{"compound": "AuAg6In2", "space_group": "C2/m", "method": "PET-OMat-S (machine-learned potential)", "shear modulus (Hill average) [GPa]": 19.02, "Young's modulus (Hill average) [GPa]": 53.14, "Poisson's ratio (Hill average)": 0.397, "longitudinal speed of sound in a polycrystal [km/s]": 3.253, "transverse speed of sound in a polycrystal [km/s]": 1.346, "elastic Debye temperature [K]": 170.3}
{"compound": "monoclinic calcium nitride (Ca₃N₂)", "space_group": "C2/m", "system": "(100) face, 4.9 Å film", "method": "r2SCAN+rVV10", "surface energy [J/m²]": 1.09}
{"compound": "orthorhombic Ca₂Pt₂Ge (100)", "space_group": "Fdd2", "system": "7.3 Å film", "method": "r2SCAN", "surface energy [J/m²]": 1.22}
{"compound": "tetragonal TiNbPdZn (110)", "space_group": "P4mm", "system": "5.9 Å film", "method": "HSE06", "density of states within about 0.2 eV of the Fermi level [states/eV per atom]": 0.580}
{"compound": "rhombohedral Cr₂Rh₂C (101̄1)", "space_group": "R3̄m", "system": "7.0 Å film", "method": "PBEsol+DMFT", "largest lasting moment of a d shell in the paramagnet [μB]": 1.067, "largest instantaneous moment of a d shell [μB]": 2.258, "mass enhancement of the quasiparticles": 1.574}
{"compound": "YGeBi", "space_group": "Cmcm", "method": "vdW-DF3-opt2", "computed band gap [eV]": 0.00}
{"compound": "hexagonal ZrPtSi (101̄0)", "space_group": "P6̄2m", "system": "15.1 Å film", "method": "PBEsol", "surface energy [J/m²]": 2.33}
{"compound": "rhombohedral AcFBrI", "space_group": "R3m", "method": "LDA (VWN)", "remark": "doubtful", "hole mass (harmonic mean over directions) [m_e]": 0.900}
{"compound": "monoclinic Sn₄S₅SeTe₂", "space_group": "Pm", "system": "P_S center (site 3 of 5), 1 in 10", "method": "rVV10", "density of states within about 0.4 eV of the Fermi level [states/eV per atom]": 0.309}
{"compound": "GaAl4N5", "space_group": "I-4", "method": "PBEsol", "remark": "without LO-TO splitting", "highest zone-center phonon frequency [cm⁻¹]": 721}
{"compound": "cubic IrGe₂ (110)", "space_group": "Fm3̄m", "system": "16.7 Å film", "method": "HSE06", "work function [eV]": 4.72}
{"compound": "tetragonal La₂AsTe (110)", "space_group": "P4/mmm", "system": "9.4 Å film", "method": "r2SCAN", "mean distance to the nearest neighbour [Å]": 3.071, "distance between the film's outermost nuclei [Å]": 6.905, "shortest distance between two atoms [Å]": 2.918}
{"compound": "triclinic tellurium tetraiodide (TeI₄)", "space_group": "P1̄", "system": "Cl_I center (1-fold site), 1 in 24", "method": "SOGGA", "remark": "doubtful: it includes the strain energy of another functional's geometry", "substitution energy [eV]": -0.33}
{"compound": "hexagonal Y₃PtAu₂In₃ (101̄0)", "space_group": "P6̄2m", "system": "13.3 Å film", "method": "r2SCAN", "surface energy [J/m²]": 1.41}
{"compound": "tetragonal Sc₂AsSe", "space_group": "P4/mmm", "system": "Arᵢ⁰ center, 32-atom cell", "method": "r2SCAN", "density of states within about 0.4 eV of the Fermi level [states/eV per atom]": 0.406}
{"compound": "tetragonal Pt₂AuCu₉", "space_group": "P4/mmm", "system": "v_Cu⁰ center (site 1 of 4), 48-atom cell, from the pure elements", "method": "SevenNet-0 (machine-learned potential)", "formation energy [eV]": 0.55}
{"compound": "rhombohedral PdNi₃GeSi₃", "space_group": "R3", "system": "v_Si⁰ center, 32-atom cell", "method": "r2SCAN", "mean outward shift of the defect site's first shell of neighbours [Å]": -0.017, "largest shift of a host atom [Å]": 0.394}
{"compound": "Al8NP7", "space_group": "P-4m2", "system": "neutral Al vacancy (next to 4 P), 64-atom cell, from the pure elements", "method": "r2SCAN", "formation energy [eV]": 5.43}
{"compound": "orthorhombic platinum silicide", "system": "Al_Pt center, 1 in 16", "method": "r2SCAN+rVV10", "remark": "doubtful", "substitution energy [eV]": 2.10}
{"compound": "hexagonal Zr₆PdTe₂ (101̄0)", "space_group": "P6̄2m", "system": "20.0 Å film", "method": "PET-MAD-S 1.6 (machine-learned potential)", "surface energy [J/m²]": 1.34}
{"compound": "Mn2RuC6N6", "space_group": "P-31m", "method": "r2SCAN+rVV10", "largest spin moment on one atom [μB]": 4.390}
{"compound": "monoclinic Ag₉Cu₃Sn₄", "space_group": "Pm", "system": "Hᵢ⁰ center, 32-atom cell, from the pure elements", "method": "LDA", "remark": "doubtful: it includes the strain energy of another functional's geometry", "formation energy [eV]": 0.24}
{"compound": "CaInN", "system": "(100)-oriented slab, about 11 Å thick (on the ordered crystal's own axes), with Tl for the outermost In", "method": "HISS", "density of states within about 0.2 eV of the Fermi level [states/eV per atom]": 0.117}
{"compound": "barytocalcite BaCaC₂O₆ (010)", "system": "5.2 Å film", "method": "HISS", "computed band gap [eV]": 6.31}